Computed values

compound; symmetry; system; functional; remark; result
CsPSSe2; No. 71; +1.6% uniaxial strain along [100]; MS1; -; "energy relative to the unstrained cell 0.398 meV/atom; uniaxial stress, positive in tension 0.261 GPa"
SrRuP; P4/nmm; -; HSE06 hybrid DFT; -; volume 24.3 Å³ per atom
TiNbSi4C6; No. 25; -; MACE-MPA-0 (machine-learned potential); -; "shear modulus (Hill average) 81.83 GPa; Young's modulus (Hill average) 214.1 GPa; Poisson's ratio (Hill average) 0.308; longitudinal speed of sound in a polycrystal 8.700 km/s; transverse speed of sound in a polycrystal 4.580 km/s; elastic Debye temperature 674.8 K"
TiAu3; No. 123; -; DFT (PBEsol); -; lowest optical phonon at the zone centre (negative if imaginary) 69.46 cm⁻¹
Nb5Mo; No. 123; -; DFT (PBEsol); -; lowest optical phonon at the zone centre (negative if imaginary) 57.08 cm⁻¹
Cs5AgI4; No. 139; -; PET-MAD-S 1.6 (machine-learned potential); -; "elastic constant C44 2.22 GPa; Poisson's ratio (Hill average) 0.260; longitudinal speed of sound in a polycrystal 1.930 km/s; transverse speed of sound in a polycrystal 1.098 km/s; elastic Debye temperature 93.99 K"
NiAu; No. 166; -; EAM (force field); -; volume 14.3 Å³ per atom
Ta3TiV2N6; P-6; -; DFT (PBEsol); -; energy of formation -1.31 eV per atom
MgZn4HgSe4Te2; Cm; -; r2SCAN meta-GGA; -; "mean distance from Zn to its 4 nearest neighbours 2.532 Å; mean distance from Hg to its 4 nearest neighbours 2.731 Å"
SeP2O6F2; No. 147; -; HSE06+D3; -; "density 3.156 g/cm³; mean distance to the nearest neighbour 1.562 Å; lattice constant a 4.943 Å; mean distance from the Se site to its 6 nearest neighbours 1.997 Å"
NaGeAs; No. 160; -; DFT-LDA; -; calculated smallest direct gap 0.428 eV
Li4RaSb2; No. 166; -; HSE06 hybrid DFT; -; energy of formation -0.86 eV per atom
Zr3C2; R-3m; on the lattice of Ta3C2; TM; -; calculated band gap 0.00 eV
nickel sulphide; No. 225; -; PET-MAD-S 1.6 (machine-learned potential); -; highest zone-centre vibration of the computed cell 307.1 cm⁻¹
NbNi; Cmcm; -; r2SCAN meta-GGA; -; volume 14.3 Å³ per atom
Ta2RuRh; No. 225; -; PET-OMAD-S (machine-learned potential); -; lowest optical phonon at the zone centre (negative if imaginary) 85.48 cm⁻¹
rutile GeO2; P42/mnm; -; AM05; -; lowest optical phonon at the zone centre (negative if imaginary) 106.4 cm⁻¹
ordered HgTe0.25S0.75; No. 215; -; DFT (PBEsol); -; "mean lattice thermal conductivity at 300 K 0.525 W/(m K); mean lattice thermal conductivity at 300 K with a single isotope of each element 0.526 W/(m K)"
Pb3SnSe3Te; No. 160; -3% biaxial strain in the (0001) plane; PET-OMat-S (machine-learned potential); doubtful: the cell's symmetry or starting geometry may have kept it from a lower structure; "energy relative to the unstrained cell 9.645 meV/atom; mean in-plane stress, positive in tension -1.707 GPa"
MgPb2SnS4; C2/m; -; r2SCAN meta-GGA; -; calculated smallest direct gap 1.052 eV
Hf2V2W3; R-3m; on the lattice of Ti2V2W3; DFT (PBEsol); -; density of states within about 0.2 eV of the Fermi level 1.127 states/eV per atom
BaHBrCl; No. 6; -; r2SCAN meta-GGA; -; volume 27.2 Å³ per atom
Sr2PI; No. 164; -; HSE03; -; calculated band gap 2.00 eV
Ru2PtCuAl4; No. 21; -; r2SCAN meta-GGA; -; energy of formation -0.65 eV per atom